{"compound": "antiperovskite Pr3AlC", "method": "r²SCAN", "rigidity modulus [GPa]": 44.9, "elastic modulus [GPa]": 109, "Poisson ratio (ν)": 0.22, "theoretical density [g/cm3]": 5.60, "bulk modulus [GPa]": 64.4, "universal elastic anisotropy (A_U)": 0.00}
{"compound": "orthorhombic Sr2ScAlTe5", "space_group": "#36", "method": "r2SCAN+rVV10", "convex hull distance ΔE_hull [meV atom⁻¹]": 16, "cohesive energy per atom [eV per atom]": 4.16, "theoretical density [g/cm3]": 5.12, "formation enthalpy with spin-orbit coupling [eV per atom]": -1.446}
{"compound": "Tl2SrVCl6", "space_group": "R-3", "method": "r2SCAN+U+rVV10", "m* of holes parallel to the (001) plane [m_0]": 19, "hole mass parallel to the c-axis [m_0]": 13}
{"compound": "CsAcTe4", "space_group": "P4/nbm", "method": "r2SCAN+rVV10", "convex hull distance ΔE_hull [meV atom⁻¹]": 13, "cohesive energy per atom [eV per atom]": 3.66, "theoretical density [g/cm3]": 5.89, "formation enthalpy with spin-orbit coupling [eV per atom]": -1.215}